the gas-phase reaction [In(NCO)3]2 → 2 In(NCO)3
functional: CCSD(T)//PBE0-D3(BJ)
remark: not checked against measurements
ΔH_diss at 298 K: 180.2 kJ/mol

interstitial C near SiO2 on the (0001) and (000-1) faces of 4H-SiC, 2.4 Å into the 4H-SiC from interface 2, the C face, (000-1), of 4H-SiC against SiO2, bonded to 2 C at charge +2, bonded to 2 C + 2 Si at charge -2
functional: TASK
remark: one site in one model; shallow levels aren't counted
equilibrium charge state for EF = E_VBM of 4H-SiC: 2 e
equilibrium defect charge with EF aligned to the bottom of the conduction band of 4H-SiC: -1 e

ZrTi2Ga4 [I4/mmm], r2SCAN structure
functional: PBEsol + Boltzmann transport with a constant mean free path
remark: the same calculation in r2SCAN missed its lab check; so anisotropic that a polycrystal's value can lie far from the mean
ordinary Hall effect (OHE) coefficient in a weak a-axis magnetic field at 295 K (negative for electrons): 3.10 ×10⁻¹⁰ m³/C
low-field ordinary Hall coeff. (295 K, B ∥ c, n-type negative): 1.44 ×10⁻¹⁰ m³/C
direction-averaged ordinary low-field Hall coefficient RH at 295 K (negative for electrons): 2.54 ×10⁻¹⁰ m³/C

gas-phase dissociative ionization e⁻ + CF3CH=CF2 → CF2=CH + CF3⁺ + 2 e⁻, parent molecule: 1,1,3,3,3-pentafluoropropene
functional: CCSD(T)//ωB97X-D3(BJ)
thermochemical reaction threshold ΔE(0 K): 13.81 eV

the gas-phase dissociative ionization e⁻ + Ni(PF3)4 → Ni(PF3)3 + PF3⁺ + 2 e⁻
functional: r²SCAN-D4//ωB97X-D3(BJ)
remark: not checked against measurements
thermochemical reaction threshold ΔE(0 K): 12.83 eV

4H-carborundum, substitutional Ti on the C site, Wyckoff 2b site, 4-fold coordinated by Si, mean neighbour distance 1.88 Å
functional: r²SCAN with HSE06 band edges
remark: less sure for a partly filled d or f shell; a charge may not be stable; an unsure finite-size correction; the host's gap may be too narrow; this method missed its lab check
(3+/2+) CTL above the VBM: 0.27 eV
(3+/2+) CTL below the CBM: 2.87 eV

hydroxylated β-Ga2O3(010) (5.8 terminal and 5.8 bridging OH/nm²) after adsorption of 4.4 HF/nm², surface unit cell of 1.37 nm²
functional: r²SCAN+rVV10
initial mean Bader charge of surface Ga later bonded to 1 added F: 2.00 e
avg. Bader partial charge, surface Ga carrying 1 added F, after modification: 2.08 e
mean Ga–O back-bond length before modification, for back bonds that stay intact, surface Ga bonded to 1 of the added F: 1.937 Å
average length of the unbroken Ga–O back bonds after surface modification, for surface Ga atoms with 1 added F attached: 1.956 Å

amorphous SiO2 with 4.1 OH per nm², reaction [C4H10O2Si]H* + MoCl5 → [C4H10O2Si]MoCl4* + HCl at a full inhibitor layer of butyltrihydroxysilane (bound by Si(nBu)(OH)3 + H* → SiC4H11O2* + H2O; 2.8 per nm²), less one molecule per cell,, 1.45 nm² cell, gas at 10 Pa
functional: transition-state theory on r²SCAN+rVV10
remark: not checked against measurements; an unconfirmed saddle; one patch of a glass that a learned potential made; the slab has a lower form; with estimated vibrations
Arrhenius activation energy for reaction from the adsorbed state (400 °C): 1.14 eV
log10(A / s⁻¹) for the reaction from the adsorbed state at 400 °C: 14.6
log10 of the rate constant from the adsorbed state in s⁻¹ at 400 °C: 6.0
log10 of the fraction of impinging molecules that react at 400 °C: -2.4

C40 vanadium disilicide [P6_222]
functional: RPBE
remark: not checked against measurements
product of bulk resistivity and electron mean free path for current along a, with constant mean free path: 17.8 ×10⁻¹⁶ Ω m²
product of bulk resistivity and electron mean free path for current along c, with constant mean free path: 16.4 ×10⁻¹⁶ Ω m²
directionally averaged resistivity–mean free path product, constant-λ approximation: 17.3 ×10⁻¹⁶ Ω m²

Al0.75Sc0.25N (wurtzite), Gd content 2.08% of cation sites, unstressed, one Al35Sc12GdN48 SQS, uniform polarity inversion across the flat-layer hexagonal state
functional: r²SCAN+rVV10
remark: 4f levels left out
V‡ per cation site: 21.69 Å^3
saddle-point c/a ratio: 1.287
theoretical VBM–CBM gap (at the transition state): 2.23 eV

clean C54-TiSi2(001), C atom (bonded to 3 H and Si; one of 3 alike) of intact adsorbed SiHMe3, areal coverage of 0.64 per square nanometer
functional: r²SCAN+rVV10
remark: the thin slab distorts; the surface is metastable, as it has a lower form; at best metastable, as a reacted form is lower
carbon–hydrogen bond length: 1.09 Å
carbon–silicon bond length: 1.86 Å
height above the topmost non-hydrogen atom of the adsorbate-free surface: 3.7 Å

gaseous HfCpBr2⁻, singlet, anion of: dibromo(cyclopentadienyl)hafnium
functional: r²SCAN-D4//ωB97X-D3(BJ)
remark: a ground state's spin is unsure
relative electronic energy of the triplet (singlet = 0): -0.10 eV

acac adsorbed on Al/Ni-terminated NiAl(110) precovered with 12.8 Al per nm², 0.94 nm² cell, acac: acetylacetonate
functional: rev-vdW-DF2
remark: this method missed its lab check on clean surfaces; the surface itself rearranges
energy of formation from CH4(g), H2O(g) and H2(g): 3.18 eV
adsorption energy penalty vs. the clean surface (positive = weaker binding): -0.83 eV

V_O–2F complex near the interface of a-HfO2 on a-InGaZn4O7, in the amorphous InGaZn4O7, 2.7 Å away from interface 1
functional: HSE
remark: one site in one model; includes a wider rearrangement of the stack; a lower structure may be missing; not checked against measurements
total detachment energy of 2 F to free atoms, Fermi level at the valence band edge of amorphous InGaZn4O7: 3.88 eV
total energy gain from adding 2 free F atoms, with the Fermi level in the middle of the gap of amorphous InGaZn4O7: 6.36 eV
total detachment energy of 2 F to free atoms, Fermi level at the conduction band edge of amorphous InGaZn4O7: 8.83 eV

solid Ga(C3H9As)Cl3 (C3H9As has SMILES C[As](C)C), molecular crystal in the P21/m structure, primitive cell of 2 formula units
functional: r²SCAN-D4//rev-vdW-DF2
remark: the same calculation in rev-vdW-DF2 missed its lab check on differences between like compounds; melting and decomposition are ignored; this method overstates metal-organics' vapor pressures, on average over tenfold
log10 vapour pressure (Pa) at 25 °C: -2.6
log10 vapour pressure (Pa) at 100 °C: 1.2
log10 vapour pressure (Pa) at 150 °C: 3.0
log10 vapour pressure (Pa) at 200 °C: 4.3
solid–vapour equilibrium temperature at 1 Torr: 398 K

bare amorphous HfO2, reaction Hf(OCH3)2* + CH3OH(g) → Hf(OCH3)3* + H* (on O) at a top Hf atom (originally bonded to 5 O), 1.19 nm² cell
functional: HSE06-D3(BJ)//r²SCAN+rVV10
remark: not checked against measurements; a state may be metastable; one patch of a glass that a learned potential made
ΔE_rxn for the ligand-uptake step: -0.82 eV